Simulation summary

HSE run on tetragonal Cd2Ge2Sr (space group I4/mmm) finished: calculated band gap = 0.0 eV
HSE run on tetragonal AlPt5 (space group P4/mmm), (110) facet, 7.9 Å slab finished: calculated band gap = 0.0 eV
HSE run on monoclinic Ca3O8SrZn4 (space group Pm) finished: calculated band gap = 3.8 eV
HSE12s run on trigonal Mg2P2Sr (space group P-3m1), (11-20) facet, 8.6 Å slab finished: calculated band gap = 2.2 eV
HSE run on orthorhombic GeHfNi (space group Pnma), (100) facet, 6.4 Å slab finished: calculated band gap = 0.0 eV
HSE run on tetragonal RuZnZr2 (space group P4/mmm), (110) facet, 6.9 Å slab finished: calculated band gap = 0.0 eV
HSE06+D3(BJ) run on monoclinic Mo3S6Se4W2 (space group Cm) finished: calculated band gap = 1.5 eV
r²SCAN run on monoclinic Mg2O8Sn3 (space group C2/m) finished: calculated band gap = 3.1 eV
mBJ run on tetragonal Bi3IO4 (space group P4/mmm) finished: calculated band gap = 2.2 eV
GGA-PBEsol run on orthorhombic Ag4Ba2GeSn3 (space group Amm2) finished: calculated band gap = 0.0 eV
HSE run on hexagonal InSn (space group P-6m2), (11-20) facet, 19.4 Å slab finished: calculated band gap = 0.0 eV; vs expt.: bulk InSn (phase not stated): band gap = 0 eV (a metal, no gap)
r²SCAN run on Sr4Pd2LiCuAs4 (space group Imm2) finished: calculated band gap = 0.0 eV